Computed values

crystal & symmetry & system & method & remark & result & measured \\
\hline
hexagonal GaSb$_2$Zr$_6$ & #189 & - & DFT (PBEsol) & - & atomic volume 21.3 Å3/atom & - \\
tetragonal Ga$_4$Ir$_3$PdY$_2$ & #115 & neutral antisite Pd on the Ir sublattice (4-fold site), pure-element reservoirs, 30-atom supercell & DFT (LDA) & doubtful: it includes the strain energy of another functional's geometry & ΔE$_f$ -0.35 eV & - \\
rhombohedral GeSi$_7$ & #166 & N on the Ge site, biaxial ε$_∥$ = +0.8% in (0001) ({111} in cubic indices), 1/4 substitution & SCAN+rVV10 & doubtful: it includes the strain energy of another functional's geometry & energy of substitution 1.25 eV & - \\
monoclinic Ag$_2$Se$_3$Sn & #8 & Pb on the Sn site, substituted fraction x = 1/6 & hybrid DFT (HSE06) & - & calculated maximum gap around the Fermi energy 0.566 eV; calculated energy of the lowest unoccupied state relative to the highest occupied state 0.566 eV & undoped Ag2Se3Sn (phase not stated): band gap = 0.81 eV (293 K, photoelectric measurements) \\
triclinic MnNbSe$_4$V & #1 & - & DFT (PBEsol) & - & DOS near E$_F$ (about ±0.4 eV) 0.562 states/eV per atom; highest spin moment of any atom 3.609 μ_B & - \\
tetragonal AlNNiO & #129 & - & DFT (r2SCAN) & - & DOS near E$_F$ (about ±0.2 eV) 0.366 states/eV per atom & - \\
cubic F$_3$FrPb & #221 & In on the Pb site, substituted fraction x = 1/7 & DFT (r2SCAN) & - & total spin magnetic moment of the cell 1 μ_B; highest spin moment of any atom 0.256 μ_B & - \\
orthorhombic Cd$_2$MgS$_3$ & #71 & Se on the S site (site 2 of 2), substituted fraction x = 1/15 & MN12-SX & - & calculated maximum gap around the Fermi energy 1.763 eV; calculated energy of the lowest unoccupied state relative to the highest occupied state 1.763 eV & - \\